{"compound": "Ca/Zr co-substituted GaN in the layered hexagonal phase, kept flat, with cation-site fractions of 8.33% and 8.33%, respectively", "system": "fully relaxed, single Ga40Ca4Zr4N48 SQS", "method": "r2SCAN+rVV10", "remark": "not checked against measurements", "energy difference from the wurtzite phase, E − E_wurtzite [meV per formula unit]": 340.0}
{"compound": "AlN in the flat-layer P6_3/mmc-type hexagonal structure (planarity imposed), cation sites 6.25% occupied by Zr and 2.08% vacant for charge neutrality", "system": "fully relaxed, single Al44Zr3N48 SQS", "method": "DFT-LDA", "remark": "not checked against measurements", "energy difference from the wurtzite phase, E − E_wurtzite [meV per formula unit]": 118.9}
{"compound": "cubic rocksalt (B1) Al0.75Sc0.25N with 4.17% yttrium substitution on the cation sublattice", "system": "fully relaxed, single Al34Sc12Y2N48 SQS", "method": "DFT (PBEsol)", "remark": "the same calculation in r2SCAN+rVV10 missed its lab check", "energy difference from the wurtzite phase, E − E_wurtzite [meV per formula unit]": 106.7}
{"compound": "layered hexagonal (held flat) GaN with Mg on 8.33% of the cation sites and O on 8.33% of the anion sites", "system": "stress-free, one quasi-random Ga44Mg4N44O4 cell", "method": "HSE06 on r2SCAN+rVV10 geometries", "remark": "not checked against measurements", "energy difference from the wurtzite phase, E − E_wurtzite [meV per formula unit]": 416.1}
{"compound": "Ca-Ti codoped zincblende GaN with 25% and 25% of the cations replaced, respectively", "system": "fully relaxed, single Ga24Ca12Ti12N48 SQS", "method": "DFT (PBEsol)", "remark": "not checked against measurements", "energy difference from the wurtzite phase, E − E_wurtzite [meV per formula unit]": 105.6}
{"compound": "zinc blende GaN with Zn on 8.33% of the cation sites and Ti on 8.33% of the cation sites", "system": "stress-free, one quasi-random Ga40Zn4Ti4N48 cell", "method": "DFT (PBEsol)", "remark": "not checked against measurements", "energy difference from the wurtzite phase, E − E_wurtzite [meV per formula unit]": -2.1}
{"compound": "cubic rocksalt (B1) AlN with 16.7% boron substitution on the cation sublattice", "system": "fully relaxed, single Al40B8N48 SQS", "method": "DFT-LDA", "remark": "the same calculation in r2SCAN+rVV10 missed its lab check", "energy difference from the wurtzite phase, E − E_wurtzite [meV per formula unit]": 318.8}
{"compound": "rock salt-type ZnO:Na,Sc (4.17% Na, 4.17% Sc, relative to all cations)", "system": "fully relaxed, single Zn44Na2Sc2O48 SQS", "method": "r2SCAN meta-GGA", "remark": "the same calculation in r2SCAN+rVV10 missed its lab check", "energy difference from the wurtzite phase, E − E_wurtzite [meV per formula unit]": 146.8}
{"compound": "layered hexagonal (held flat) AlN with Zn on 8.33% of the cation sites and Ti on 8.33% of the cation sites", "system": "stress-free, one quasi-random Al40Zn4Ti4N48 cell", "method": "DFT-LDA", "remark": "not checked against measurements", "energy difference from the wurtzite phase, E − E_wurtzite [meV per formula unit]": 137.8}
{"compound": "cubic rocksalt (B1) GaN with 50% scandium substitution on the cation sublattice", "system": "fully relaxed, single Ga24Sc24N48 SQS", "method": "r2SCAN+rVV10", "remark": "this method missed its lab check", "energy difference from the wurtzite phase, E − E_wurtzite [meV per formula unit]": 94.2}
{"compound": "cubic rocksalt (B1) AlN with 16.7% yttrium substitution on the cation sublattice", "system": "fully relaxed, single Al40Y8N48 SQS", "method": "r2SCAN+rVV10", "remark": "this method missed its lab check", "energy difference from the wurtzite phase, E − E_wurtzite [meV per formula unit]": 365.4}
{"compound": "Al0.75Sc0.25N:Hf,C (rock salt, Hf cation fraction 8.33%, C anion fraction 8.33%)", "system": "fully relaxed, single Al32Sc12Hf4C4N44 SQS", "method": "DFT-LDA", "remark": "the same calculation in r2SCAN+rVV10 missed its lab check", "energy difference from the wurtzite phase, E − E_wurtzite [meV per formula unit]": 38.9}
{"compound": "zinc blende AlN with Ca on 16.7% of the cation sites and Ta on 8.33% of the cation sites", "system": "stress-free, one quasi-random Al36Ca8Ta4N48 cell", "method": "DFT-LDA", "remark": "not checked against measurements", "energy difference from the wurtzite phase, E − E_wurtzite [meV per formula unit]": 113.1}
{"compound": "sphalerite-type AlN with 6.25% Be occupancy of the cation sites and a compensating vacancy fraction of 2.08% on the N sites", "system": "fully relaxed, single Al45Be3N47 SQS", "method": "HSE06 on r2SCAN+rVV10 geometries", "remark": "not checked against measurements", "energy difference from the wurtzite phase, E − E_wurtzite [meV per formula unit]": 32.0}
{"compound": "layered hexagonal (held flat) AlN with Mg on 16.7% of the cation sites and Hf on 16.7% of the cation sites", "system": "stress-free, one quasi-random Al32Mg8Hf8N48 cell", "method": "DFT (PBEsol)", "remark": "not checked against measurements", "energy difference from the wurtzite phase, E − E_wurtzite [meV per formula unit]": 62.8}
{"compound": "ZB GaN containing 12.5% boron (cation basis)", "system": "fully relaxed, single Ga42B6N48 SQS", "method": "r2SCAN meta-GGA", "remark": "not checked against measurements", "energy difference from the wurtzite phase, E − E_wurtzite [meV per formula unit]": 1.0}
{"compound": "ZB GaN containing 4.17% erbium (cation basis)", "system": "fully relaxed, single Ga46Er2N48 SQS", "method": "DFT-LDA", "remark": "not checked against measurements", "energy difference from the wurtzite phase, E − E_wurtzite [meV per formula unit]": 16.3}
{"compound": "ZB GaN containing 25% ytterbium (cation basis)", "system": "fully relaxed, single Ga36Yb12N48 SQS", "method": "HSE06 on r2SCAN+rVV10 geometries", "remark": "not checked against measurements", "energy difference from the wurtzite phase, E − E_wurtzite [meV per formula unit]": 75.1}
{"compound": "planar-constrained hexagonal h-AlN with 33.3% of the cations replaced by Yb", "system": "fully relaxed, single Al32Yb16N48 SQS", "method": "DFT (PBEsol)", "remark": "not checked against measurements", "energy difference from the wurtzite phase, E − E_wurtzite [meV per formula unit]": 143.0}
{"compound": "ZB AlN containing 8.33% yttrium (cation basis)", "system": "fully relaxed, single Al44Y4N48 SQS", "method": "DFT (PBEsol)", "remark": "not checked against measurements", "energy difference from the wurtzite phase, E − E_wurtzite [meV per formula unit]": 56.8}
{"compound": "zinc blende AlN with Mg on 25% of the cation sites and Hf on 25% of the cation sites", "system": "stress-free, one quasi-random Al24Mg12Hf12N48 cell", "method": "r2SCAN meta-GGA", "remark": "not checked against measurements", "energy difference from the wurtzite phase, E − E_wurtzite [meV per formula unit]": 91.5}
{"compound": "zinc blende Ga0.75Sc0.25N with Y on 12.5% of the cation sites", "system": "stress-free, one quasi-random Ga30Sc12Y6N48 cell", "method": "DFT (PBEsol)", "remark": "not checked against measurements", "energy difference from the wurtzite phase, E − E_wurtzite [meV per formula unit]": 70.8}
{"compound": "cubic rocksalt (B1) GaN with 33.3% scandium substitution on the cation sublattice", "system": "fully relaxed, single Ga32Sc16N48 SQS", "method": "HSE06 on r2SCAN+rVV10 geometries", "remark": "the same calculation in r2SCAN+rVV10 missed its lab check", "energy difference from the wurtzite phase, E − E_wurtzite [meV per formula unit]": 427.0}
{"compound": "h-BN-like bulk Al0.67Sc0.33N (layers kept flat) with 4.17% cation-site Mg and 4.17% anion-site O substitution", "system": "fully relaxed, single Al30Sc16Mg2N46O2 SQS", "method": "HSE06 on r2SCAN+rVV10 geometries", "remark": "not checked against measurements", "energy difference from the wurtzite phase, E − E_wurtzite [meV per formula unit]": 63.3}
{"compound": "layered hexagonal (held flat) AlN with B on 8.33% of the cation sites and Lu on 8.33% of the cation sites", "system": "stress-free, one quasi-random Al40B4Lu4N48 cell", "method": "HSE06 on r2SCAN+rVV10 geometries", "remark": "not checked against measurements", "energy difference from the wurtzite phase, E − E_wurtzite [meV per formula unit]": 262.3}
{"compound": "ZB Al0.83Sc0.17N containing 12.5% gadolinium (cation basis)", "system": "fully relaxed, single Al34Sc8Gd6N48 SQS", "method": "DFT (PBEsol)", "remark": "not checked against measurements", "energy difference from the wurtzite phase, E − E_wurtzite [meV per formula unit]": 89.3}
{"compound": "zinc blende GaN with Ca on 12.5% of the cation sites and compensating vacancies on 4.17% of the N sites", "system": "stress-free, one quasi-random Ga42Ca6N46 cell", "method": "r2SCAN meta-GGA", "remark": "not checked against measurements", "energy difference from the wurtzite phase, E − E_wurtzite [meV per formula unit]": 38.7}
{"compound": "cubic rocksalt (B1) Ga0.75Sc0.25N with 2.08% lanthanum substitution on the cation sublattice", "system": "fully relaxed, single Ga35Sc12LaN48 SQS", "method": "r2SCAN+rVV10", "remark": "this method missed its lab check", "energy difference from the wurtzite phase, E − E_wurtzite [meV per formula unit]": 485.1}
{"compound": "ZB Ga0.75Sc0.25N containing 16.7% lutetium (cation basis)", "system": "fully relaxed, single Ga28Sc12Lu8N48 SQS", "method": "r2SCAN meta-GGA", "remark": "not checked against measurements", "energy difference from the wurtzite phase, E − E_wurtzite [meV per formula unit]": 74.5}
{"compound": "Mg/Hf co-substituted AlN in the layered hexagonal phase, kept flat, with cation-site fractions of 12.5% and 12.5%, respectively", "system": "fully relaxed, single Al36Mg6Hf6N48 SQS", "method": "DFT (PBEsol)", "remark": "not checked against measurements", "energy difference from the wurtzite phase, E − E_wurtzite [meV per formula unit]": 81.0}
{"compound": "zinc blende GaN with Mg on 4.17% of the cation sites and Nb on 2.08% of the cation sites", "system": "stress-free, one quasi-random Ga45Mg2NbN48 cell", "method": "DFT (PBEsol)", "remark": "not checked against measurements", "energy difference from the wurtzite phase, E − E_wurtzite [meV per formula unit]": 22.9}
{"compound": "h-BN-like bulk Al0.67Sc0.33N (layers kept flat) with 8.33% cation-site Ca and 8.33% anion-site O substitution", "system": "fully relaxed, single Al28Sc16Ca4N44O4 SQS", "method": "DFT (PBEsol)", "remark": "not checked against measurements", "energy difference from the wurtzite phase, E − E_wurtzite [meV per formula unit]": 64.3}